Compound	Symmetry	System	Method	Remark	Result
Ti2Co4Al3	#164	-	SevenNet-l3i5 (machine-learned potential)	-	arithmetic mean of the Voigt and Reuss shear moduli 33.57 GPa; Hill-averaged Young's modulus 94.70 GPa; elastic modulus C11 270.9 GPa; elastic modulus C12 149.9 GPa; elastic modulus C13 107.4 GPa; elastic modulus C33 315.0 GPa
MgZrPd2	#194	-	HSE	-	heat of formation -0.8 eV atom⁻¹
Zr3NbMg2C2	P-3m1	P3m1 order with 0% unlike pairs	HSE	doubtful: it includes the strain energy of another functional's geometry	heat of formation -0.5 eV atom⁻¹
Lu2Pt2O7	#227	-2.4% biaxial strain in the (111) plane	r²SCAN	-	calculated energy band gap 1.9 eV
CuAsSeTe	#166	-	PET-OMat-S+D3(BJ) (machine-learned potential)	-	atomic volume 22 Å^3/atom
Fe2NiPt	#123	-	GGA-PBEsol	-	elastic modulus C12 193.2 GPa; elastic modulus C13 162.6 GPa; elastic modulus C33 331.8 GPa; elastic modulus C44 137.9 GPa; maximum spin magnetic moment on a single atom 2.721 μB; Poisson's ratio ν_H in the Hill approximation 0.293
ZnLa2MnO6	R-3	-	optPBE-vdW	-	maximum spin magnetic moment on a single atom 2.700 μB
Ni2BiSbAs2	#4	on the lattice of Pt2BiSbAs2	DFT-LDA	-	calculated energy band gap 0.0 eV